First-principles data

PBEsol run on Zn₃HgS₂Te₂ [P3m1] (remark: doubtful: the cell and its end members may not have kept one structure) finished: mixing energy relative to Zn₂STe and Hg₂STe in the P3m1 structure = 6.570 meV atom⁻¹